Simulation summary

DFT (r2SCAN) predicts that SrAu10Ga2 (Fmmm) has an absolute value of the nuclear quadrupole coupling constant of gallium of 9.12 MHz and a Ga NQR frequency ν$_{NQR}$ (highest line) of 4.65 MHz.
r2SCAN+U predicts that MnTi2O4 (I41/a) has an absolute value of the nuclear quadrupole coupling constant of titanium of 26.0 MHz, a Ti NQR frequency ν$_{NQR}$ (highest line) of 5.54 MHz, an oxygen electric field gradient (V$_{zz}$) of 1.49 ×10²¹ V/m², an O quadrupolar asymmetry parameter η$_{Q}$ of 0.65, an absolute value of the nuclear quadrupole coupling constant of oxygen of 0.925 MHz and an O NQR frequency ν$_{NQR}$ (highest line) of 0.259 MHz.